the study of adsorption in HSE06 (starting from r2SCAN's structures) predicts that the (001) surface of HfSb (space group Cmcm) has an Ead of H using HSE06 of -0.844 eV.

the study of adsorption in HSE06 (starting from r2SCAN+rVV10's structures) predicts that a (11-20)-oriented surface of CuPt-ordered GaAlAs2 has an Ead of H using HSE06 of 0.73 eV.

the study of adsorption in HSE06 (starting from r2SCAN+rVV10's structures) gives a (11-20)-oriented surface of Bi3AsTe3S3 (space group R3m) (remark: at this coverage) an Ead of H using HSE06 of 0.55 eV.

the study of adsorption in HSE06 (starting from r2SCAN's structures) predicts that a (10-17)-oriented surface of SrCu4As2 (space group R-3m) has an Ead of H using HSE06 of -0.615 eV, a CO adsorption energy (HSE06) of -0.69 eV and a ΔE_ads(H) − ΔE_ads(CO) (HSE06) of 0.08 eV.

the study of adsorption in HSE06 (starting from r2SCAN+rVV10's structures) predicts that a (021)-oriented surface of potassium hexafluorohafnate (K2HfF6) (space group C2/c) has an Ead of H using HSE06 of 2.69 eV.

the study of adsorption in HSE06 (starting from r2SCAN's structures) gives a (11-21)-oriented surface of ZrReSi (space group P-62m) (remark: on one of two sides that nearly tie) an Ead of H using HSE06 of -1.488 eV.

the study of adsorption in HSE06 (starting from r2SCAN+rVV10's structures) predicts that a (0001)-oriented surface of Hf2N2S (space group P-3m1) (remark: at this coverage) has an Ead of H using HSE06 of 1.02 eV.

the study of adsorption in HSE06 (starting from r2SCAN's structures) predicts that a (11-21)-oriented surface of HfReSi (space group P-62m) (remark: on one of two sides that nearly tie) has an Ead of H using HSE06 of -1.428 eV.

the study of adsorption in HSE06 (starting from r2SCAN's structures) predicts that a (31-1)-oriented surface of Zr2Mo2C3 (space group C2/m) has an Ead of H using HSE06 of -1.00 eV, an Ead of Cl using HSE06 of -2.32 eV and an E_ads(H) − E_ads(Cl) (HSE06) of 1.32 eV.

the study of adsorption in HSE06 (starting from r2SCAN's structures) predicts that the (010) surface of MgNb2O4 (space group Pbcm) (remark: at this coverage) has an Ead of H using HSE06 of -0.32 eV.

the study of adsorption in HSE06 (starting from r2SCAN's structures) gives a (001)-oriented surface of Zr3S4 (space group C2/m) an Ead of H using HSE06 of 0.38 eV.

the study of adsorption in HSE06 (starting from r2SCAN's structures) gives a (101)-oriented surface of MgRuB (space group Pnma) an Ead of H using HSE06 of -0.80 eV.